When rhombohedral BeBiCs4Sb in R3m is calculated with r2SCAN+rVV10, the ΔEf is -0.48 eV/atom.

We ran r2SCAN+D3 on the (010) facet of orthorhombic BF4NO in P212121 and found that its surface energy γ is 0.20 J/m².